{"formula": "NiAs-type BaO", "xc": "an optimally tuned hybrid (PBE-based)", "optimally tuned short-range exact-exchange fraction [%]": 22.6, "position variance ⟨r²⟩ − ⟨r⟩² of the tuning Wannier function [Å²]": 1.77}
{"formula": "Ca8As2S5", "sg": "C2/m", "case": "spin-restricted", "xc": "r2SCAN meta-GGA", "volume [Å^3/atom]": 25.1}
{"formula": "InMg2AgTe4", "sg": "I-42m", "xc": "r²SCAN+rVV10", "theoretical density [g/cm^3]": 4.86, "energy above the convex hull of competing phases [meV per atom]": 9, "cohesive energy of the solid [eV/atom]": 3.10}
{"formula": "Co9LaGe4", "sg": "I4/mcm", "xc": "r2SCAN meta-GGA", "theoretical density [g/cm^3]": 8.52, "energy above the convex hull of competing phases [meV per atom]": 25, "cohesive energy of the solid [eV/atom]": 4.62, "density of states at the Fermi level [per eV per atom]": 0.61}
{"formula": "Al4CrMo", "sg": "F222", "case": "spin-restricted", "xc": "r2SCAN meta-GGA", "enthalpy of formation [eV/atom]": -0.06}
{"formula": "α-MnAs", "xc": "r2SCAN meta-GGA", "net magnetic moment μ [μ_B/atom]": 1.82, "experiment": "saturation moment per atom 1.7 μB (NiAs type)"}
{"formula": "Hf15SrO31", "sg": "P1", "xc": "r2SCAN meta-GGA", "enthalpy of formation [eV/atom]": -3.72}
{"formula": "MgAlSbTe", "sg": "Pca21", "xc": "DD-RSH-CAM with spin-orbit coupling", "calculated smallest vertical gap relative to the band gap Eg, both from DD-RSH-CAM [eV]": 0.18}